PBE+D4 run on alpha-cristobalite SiO2, neutral oxygen interstitial (O_i), 24-atom cell, O-rich (remark: doubtful: it includes the strain energy of another functional's geometry) finished: formation energy = 1.7 eV
PET-OMat-S (machine-learned potential) run on (11-20) ordered Sn0.5Ge0.5 surface [P6_3mc, hexagonal], 8.6 Å film, hydrogen-capped finished: surface energy relative to the bulk and H2 molecules = 0.344 J/m²
SevenNet-0 (machine-learned potential) run on Ga2AlAs2Sb [Imm2] finished: volume = 26 Å³/atom
GGA-PBE run on Cu2InAlO4 [P-3m1] finished: lattice constant a = 3.110 Å, lattice constant c = 11.67 Å, density = 5.654 g/cm³, mean distance to the nearest neighbour = 1.920 Å, mean distance from Al to its 6 nearest neighbours = 2.012 Å
PW91 run on TaMo4 [Fmmm], (010) surface, 9.1 Å film finished: work function = 4.3 eV
PBE+D3(BJ) run on TaSe2 [P6_3/mmc, hexagonal], atomically thin sheet, 3 layers finished: mean distance to the nearest neighbour = 2.596 Å, height between the outermost atoms = 16.08 Å, mean spacing of the layers = 6.355 Å
DFT-LDA run on lautite (CuAsS), (100) face, 11.3 Å film finished: electron affinity = 4.4 eV
PBE0 run on Mn2VPO7 [Cm, monoclinic] (remark: doubtful: it includes the strain energy of another functional's geometry) finished: energy of mixing from Mn2V2O7 and Mn2P2O7 in the C2/m structure = -7.983 meV/atom